First-principles data

At the PBEsol on HSE06 geometries level, the complex formed by a Nb dopant on a Zr site and a F dopant on an O site in baddeleyite (zirconia) (charge 0, spin 1, on the O site with 3 Zr at a mean 2.09 Å, about C1 symmetry, nucleus: Zr with 7 O at 2.06 to 2.27 Å, 3.38 Å from the atom with the most spin) (remark: not checked against measurements) shows a quadrupole coupling eQVzz/h of ⁹¹Zr of -23.0 MHz.